{"compound": "TlCr2", "space_group": "#139", "system": "+1.5% [001] uniaxial strain, lateral dimensions fixed", "method": "LDA", "remark": "without LO-TO splitting", "top optical phonon [cm⁻¹]": 336}
{"compound": "Ga3PSb2", "space_group": "#44", "method": "LDA", "shear modulus (Hill average) [GPa]": 40.04, "Young's modulus (Hill average) [GPa]": 99.58, "Poisson's ratio (Hill average)": 0.244, "Vickers hardness (empirical estimate) [GPa]": 6.046, "longitudinal speed of sound in a polycrystal [km/s]": 4.679}
{"compound": "TiHf2Se4Te2", "space_group": "#156", "method": "PBE+D3(BJ)", "remark": "doubtful", "density of states within about 0.2 eV of the Fermi level [states/eV per atom]": 0.247}
{"compound": "La2GeBr2", "system": "two-dimensional (2D) nanosheet, under an in-plane biaxial strain of +1.6%", "method": "TPSS", "energy relative to the unstrained cell [meV/atom]": 0.389, "mean in-plane stress, positive in tension [N/m]": 1.131}
{"compound": "2H-aluminum nitride", "method": "PBEsol+D3(BJ)", "calculated band gap [eV]": 4.33, "lab value": "band gap 6.02 eV (298 K, direct)"}
{"compound": "LuMo6S8", "space_group": "R-3", "method": "LDA", "volume [Å³ per atom]": 16.9}
{"compound": "palladium ditelluride", "system": "two-dimensional (2D) nanosheet, under an in-plane biaxial strain of -2%", "method": "r²SCAN", "mean electron mass [electron masses]": 0.99}
{"compound": "InSc2YN4", "space_group": "#25", "method": "GW (G₀W₀@PBE)", "calculated band gap [eV]": 1.39}
{"compound": "WHfO5", "space_group": "#107", "system": "using the TiWO5 cell parameters", "method": "GGA-PBEsol", "mean electron mass [electron masses]": 0.42}
{"compound": "ordered Ga0.8Al0.2P", "space_group": "#160", "method": "GGA-PBE", "remark": "doubtful", "mean electron mass [electron masses]": 0.38}
{"compound": "ordered Si0.5Sn0.5", "space_group": "#221", "method": "SCAN", "remark": "doubtful: it includes the strain energy of another functional's geometry", "energy relative to the R-3m structure [meV/atom]": 417.1}
{"compound": "Mn2LiN2F2", "space_group": "#8", "system": "+1% biaxial strain parallel to (001)", "method": "PBE+U", "remark": "not the ground state; doubtful", "mean electron mass [electron masses]": 0.92}
{"compound": "SnTa3S6", "space_group": "#193", "system": "-3% biaxial (0001) strain at constant perpendicular cell length", "method": "revPBE", "density of states within about 0.4 eV of the Fermi level [states/eV per atom]": 0.271}
{"compound": "Ta3NbC4", "space_group": "C2/m", "system": "C2/m order with 46% unlike pairs", "method": "GGA-PBE", "density of states within about 0.4 eV of the Fermi level [states/eV per atom]": 0.334, "energy relative to the C2/m order with 42% unlike pairs [meV/atom]": 0.402}
{"compound": "BiHfCl", "system": "two-dimensional (2D) nanosheet, under an in-plane biaxial strain of +2%", "method": "PW91", "remark": "doubtful", "energy relative to the unstrained cell [meV/atom]": 6.730}
{"compound": "ruthenium dioxide", "space_group": "#136", "system": "+2.4% biaxial (001) strain at constant perpendicular cell length", "method": "GFN1-xTB (tight binding)", "energy relative to the unstrained cell [meV/atom]": 14.96, "mean in-plane stress, positive in tension [GPa]": 8.021}